gas-phase reaction AsH2(NiPr2) → AsH2 + NiPr2; a collision-limit estimate on CCSD(T)//PBE0-D3(BJ) (remark: not checked against measurements); log10 of an upper bound on the high-pressure rate constant in s⁻¹ (200 °C): -4.6; log10 of an upper bound on the high-pressure rate constant in s⁻¹ (300 °C): -0.5; log10 of an upper bound on the high-pressure rate constant in s⁻¹ (400 °C): 2.4
pristine (100) surface of TiC, reaction MoCl5 → MoCl4* + Cl*, A = 1.21 nm² per cell; optB88-vdW//r2SCAN+rVV10 (remark: r2SCAN+rVV10 missed its lab check on barriers); activation barrier (from the adsorbed state): 0.98 eV; transition-state energy (relative to the separated reactants): -3.16 eV
amorphous InGaZnO4, O atom (neighbours Ga at 1.85 Å (which has 3 O), Zn at 1.92 Å (5 O), In at 2.14 Å (5 O), Zn at 2.16 Å (4 O); 2.58 Å from the defect) at an O vacancy (charge +1; the missing O was bonded to 1 In, 1 Ga and 2 Zn; nearest metals Ga at 1.8 Å, Zn at 2.1 Å, Zn at 2.1 Å, In at 2.7 Å and In at 3.2 Å); r2SCAN (remark: not checked against measurements; a learned potential made the glass; this form is never the stable one in HSE06); isotropic ¹⁷O hyperfine coupling: -44.9 MHz; principal ¹⁷O hyperfine value (smallest in size): -36.0 MHz; principal ¹⁷O hyperfine value (middle in size): -36.2 MHz; principal ¹⁷O hyperfine value (largest in size): -62.5 MHz
hydroxylated anatase TiO2(001), with 4.7 terminal OH per nm², surface Ti atom (bonded to 6 O; 1.5 Å below the adsorbate-free surface's top heavy atom) beside the adsorbed product of the step O-H* + TiCl4 → O-TiCl3* + HCl, coverage 0.78 per nm²; r2SCAN+rVV10 (remark: the real surface's full reconstruction is left out; the product may have lower forms); shortest bond length Ti-O: 1.74 Å; longest bond length Ti-O: 2.60 Å
wurtzite GaN (space group P63mc), Hf on Ga's site, charge +1, no free-carrier scattering, 1e20 defects/cm³, 300 K, relaxation-time approximation; PBEsol (partly with r2SCAN force constants) + T-matrix and Boltzmann transport (remark: the same calculation in r2SCAN missed its lab check on dopants that give free carriers; the defect's scattering is probably a little low; from a small supercell, whose images affect the defect strongly); phonon frequency (below which 50% of the heat is carried): 2.1 THz; phonon mean free path (below which 50% of the heat is carried): 320 nm
the aqueous cleavage of the In-O bond of In(OH)2(H2O)-OIn(OH)2(H2O) (a cluster model of In2O3) by NH2OH (by its O), 3 further explicit waters, etchant at 1 mol/L, a path on which the metal first binds the new group; r2SCAN-D4/SMD//B3LYP-D4 (remark: this method missed its lab check; the change with temperature is unreliable; the metal has fewer neighbors than in many solids, so may react far more easily than its film; the metal may hold too few waters; ωB97M-V's barriers on metals are below measured ones; forms with a further bridge, which can be much lower, were left out); log10 of the Eyring rate per bond in s⁻¹ (80 °C, 1 mol/L of etchant): 5.9
gaseous ClF4, name: chlorine tetrafluoride; B2GP-PLYP-D3(BJ)//ωB97X-D3(BJ) (remark: not checked against measurements); vertical ionization energy: 12.75 eV; adiabatic ionization energy: 11.17 eV; vertical electron affinity: 3.96 eV; adiabatic electron affinity: 5.54 eV; anion vertical detachment energy: 6.62 eV
Ti-substituted Pbca HfO2 (antipolar orthorhombic), Ti/(all cations) = 3.12%, cell and ions relaxed to zero stress, single Hf31TiO64 SQS cell; r2SCAN+rVV10; effective coordination number of Ti: 6.5; mean bond length of Ti: 2.045 Å; effective coordination number of Hf: 6.9; mean bond length of Hf: 2.133 Å; effective coordination number of O: 3.5; mean bond length of O: 2.127 Å
alpha-AlF3 (space group R-3c), C on F's site; DD-RSH-CAM (remark: a further charge may be stable); highest stable charge: 3 e; lowest stable charge: -3 e
wurtzite Al0.75Sc0.25N doped with Ge (18.8% of cation sites), charge-compensated by cation vacancies (6.25% of cation sites), zero external stress, single Al24Sc12Ge9N48 SQS cell, concerted ferroelectric switching via layered hexagonal geometry; r2SCAN+rVV10; mean travel of the anions relative to the cations: 1.021 Å; effective charge of an anion over its travel: -3.05 e
complexation equilibrium [Zn(H2O)6]²⁺ + C5H7O2⁻ ⇌ [Zn(C5H7O2)(H2O)4]⁺ + 2 H2O in water, ligand, in any protonation state: acetylacetonate; ωB97M-V/C-PCM//B3LYP-D4 with no outer waters (remark: the same calculation in ωB97M-V/SMD missed its lab check); log10 of the binding constant at 25 °C: 18.5
MoSi2 (space group I4/mmm), unsupported (001) film with a thickness of 0.78 nm, made, 6 atomic layers thick, terminated on each side by Si 1.29 Å above the next Mo plane before relaxation, ordered top-side Cl adsorption at 9.7×10¹⁴ atoms/cm², [010] transport at 300 K; r2SCAN (remark: not checked against measurements; the adsorbed atoms are so close that they probably repel and overlap); ballistic conductance per width: 5.01 G₀/nm; ballistic conductance per cross-sectional area: 0.497 ×10¹⁵ S/m²; ratio to the bulk's ballistic conductance per area: 4.59; ratio to the bulk's conductivity (at the same constant relaxation time): 3.19
gas-phase reaction Sb(NHMe)3 → Sb(NHMe)2 + NHMe; ωB97M-V//PBE0-D3(BJ) (remark: not checked against measurements); bond dissociation enthalpy at 298 K: 256.0 kJ/mol; Gibbs energy of reaction at 298 K and 1 bar: 202 kJ/mol; Gibbs energy of reaction at 500 K and 1 bar: 164 kJ/mol; Gibbs energy of reaction at 700 K and 1 bar: 127 kJ/mol
lutetium–bismuth neutral-atom pair in isolation, lowest state found, E(AB) − E(A) − E(B); scalar-relativistic CCSD(T) (remark: not checked against measurements); interaction energy (1.1 Å apart): 220.7 eV
N-doped amorphous Ga-Zn-O (one N_O, Ga:Zn = 1:5), parent site O, CN = 3: Ga (1.81 Å), Zn (1.86 Å), Zn (1.92 Å); r2SCAN (remark: a learned potential made the glass; not checked against measurements, and a related check on crystals missed; a single hole may be bound too weakly; one site in one model; includes a lasting rearrangement of the glass); transition level below conduction band (+1/0): 0.26 eV; transition level above valence band (+1/0): 1.06 eV
a-InZnO (In:Zn = 1:1), O atom (bonded to 1 In and 3 Zn; 3.32 Å from the defect) at interstitial H (charge +1; as a hydroxyl; nearest metals Zn at 2.2 Å, Zn at 2.3 Å, In at 2.4 Å, Zn at 2.8 Å and In at 2.9 Å); r2SCAN (remark: not checked against measurements; a learned potential made the glass; without the cell's charged background, about 0.2 eV higher per unit of positive charge; with the core hole its sign may differ); initial-state O 1s binding-energy shift (relative to its element's mean in the defect-free film): -0.01 eV; initial-state O 1s binding-energy shift (relative to the same atom without the defect): 0.15 eV
sellaite (MgF2), In_{Mg}; HSE06; distance from the In atom to its nearest neighbour, F (charge +1): 2.05 Å; displacement of the In atom from the lattice site (charge +1): 0.00 Å; distance from the In atom to its nearest neighbour, F (charge -1): 2.33 Å; displacement of the In atom from the lattice site (charge -1): 0.37 Å
gas-phase reaction MoF5(OH) → MoF5 + OH; ωB97M(2)//PBE0-D3(BJ) (remark: not checked against measurements); bond dissociation enthalpy at 298 K: 284.3 kJ/mol
gas-phase reaction B(OEt)3 → B(OH)(OEt)2 + C2H4; transition-state theory on ωB97M-V//PBE0-D3(BJ) (remark: not checked against measurements); log10 of the high-pressure rate constant in s⁻¹ (200 °C): -16.4; log10 of the high-pressure rate constant in s⁻¹ (300 °C): -11.0; log10 of the high-pressure rate constant in s⁻¹ (400 °C): -7.3
one Ti atom filling a monovacancy 5.4 Å beneath the Cu(100) surface; rev-vdW-DF2; height of Ti above the clean surface's top atoms: -5.31 Å; displacement of Ti from the lattice site: 0.05 Å; distance from Ti to the nearest Cu: 2.57 Å; Bader charge of Ti: 1.22 e; largest displacement of a host atom: 0.14 Å
cyclo[CH(SiH3)CHCHCHCH] adsorbate on PtSi(011) with Si termination (axes b < a < c); optB88-vdW//rev-vdW-DF2 (remark: the same calculation in rev-vdW-DF2 missed its lab check); adsorption energy (negative if bound): -2.03 eV; formation energy (against SiH4(g), CH4(g) and H2(g)): 3.94 eV
amorphous Si3N4 with surface densities of 4.3 NH2 and 4.3 NH per nm², reaction N-H* + HfCl4 → N-HfCl3* + HCl at a full inhibitor layer of acetylacetone (enol) (bound by Hacac + NH2* → C5H7O2* + NH3; 3.4 per nm²), less one molecule per cell,, A = 1.16 nm² per cell; rev-vdW-DF2//r2SCAN+rVV10 (remark: not checked against measurements; from a constrained structure, not a true saddle; its edge-sharing tetrahedra may be unusually reactive; one patch of a glass that a learned potential made; the slab has a lower form); transition-state energy (relative to the separated reactants): 0.05 eV; activation barrier (from the adsorbed state): 1.40 eV; shift of the transition-state energy by the inhibitor (inhibited less uninhibited surface, each at its best site): 1.12 eV
gaseous Te(NHMe)2, name: bis(methylamido)tellurium; binary-encounter-Bethe (BEB) theory on Hartree-Fock orbitals with an ωB97M-V threshold (remark: not checked against measurements); electron-impact ionization rate coefficient (Maxwellian electrons, kT = 2 eV): 8.6e-16 m³/s; electron-impact ionization rate coefficient (Maxwellian electrons, kT = 3 eV): 5.1e-15 m³/s; electron-impact ionization rate coefficient (Maxwellian electrons, kT = 5 eV): 2.7e-14 m³/s; electron-impact ionization rate coefficient (Maxwellian electrons, kT = 10 eV): 1.2e-13 m³/s
bare RuAl(110), surface Ru atom (bonded to 6 Al and 4 Ru, and to W of the adsorbate; 0.4 Å below the adsorbate-free surface's top heavy atom) beside intact adsorbed WF6, coverage 1.00 per nm²; RPBE ΔSCF on r2SCAN+rVV10 geometries (remark: its lab check passed, but had no case like this; partly dissociated, with a bond stretched by over 18%; its calibration, in a metal, may not carry over; at best metastable, as a reacted form is lower); core-level Ru 3d5/2 binding energy (from the Fermi level, calibrated to one measured line): 279.17 eV
atomic sulfur (one atom) on free-standing single-layer graphene with one V_C defect; HSE06-D3(BJ) on r2SCAN+rVV10 geometries (remark: barely checked against measurements); binding energy (at its deepest site, against the free atom, positive if bound): 7.49 eV
C15 HfZn2 (space group Fd-3m); r2SCAN+rVV10//rev-vdW-DF2 (remark: not checked against measurements); harmonic enthalpy of formation at 298 K: -0.301 eV/atom
a-InGaO (In:Ga = 3:1), In atom (bonded to 5 O at 2.09 to 2.23 Å), defect-free, melt-quenched sample 3; r2SCAN (remark: such values missed their lab check, which had only other elements; a learned potential made the glass); quadrupole coupling C_Q of ¹¹⁵In: -118 MHz; field-gradient asymmetry η: 0.82
amorphous InGaZnO_x (In/Ga/Zn molar ratio 4/2/3), O atom (neighbours Ga at 1.82 Å (which has 4 O), In at 2.06 Å (5 O), In at 2.15 Å (5 O)), quenched sample no. 4, free of defects, convolved with a 1 eV broadening function, energies calibrated on the observed peak of ZnO; LAK with a full core hole on r2SCAN geometries (remark: not checked against measurements; a learned potential made the glass); peak cross-section of the O K-edge absorption (1st of 5 peaks): 0.84 Mb; peak cross-section of the O K-edge absorption (2nd of 5 peaks): 0.70 Mb; peak cross-section of the O K-edge absorption (3rd of 5 peaks): 0.70 Mb; peak cross-section of the O K-edge absorption (4th of 5 peaks): 0.56 Mb; peak cross-section of the O K-edge absorption (5th of 5 peaks): 0.40 Mb
rock-salt AlN doped with 33.3 at.% Er (cation basis), cell and ions relaxed to zero stress, single Al32Er16N48 SQS cell; LDA (remark: not checked against measurements); lattice constant a: 4.353 Å
the reaction Ti(N(CH3)2)2Cl* + AlH(CH3)2Cl* → TiH(N(CH3)2)2Cl* + Al(CH3)2Cl* on Al-terminated Al3Ti(110); harmonic transition-state theory on optB88-vdW//rev-vdW-DF2 (remark: the same calculation in rev-vdW-DF2 missed its lab check on barriers; an adsorbate has partly split; only an estimate, as no saddle converged); log10 of the backward rate constant in s⁻¹ (300 °C, per site at unit coverages): 8.1
gaseous CoOBr2, name: dibromooxocobalt; ωB97M-V without VV10//ωB97X-D3(BJ) (remark: not checked against measurements); mean static electronic polarizability: 12.9 Å³
palladium impurity at the (10-12)[1-210] symmetric tilt boundary in hexagonal close-packed ruthenium, area per solute atom of 0.69 nm²; RPBE (remark: only its sign in r2SCAN was checked against measurements); Rice-Wang change in the work of separation per solute atom (negative if embrittling) (solute at its most stable site on either fracture surface): -0.98 eV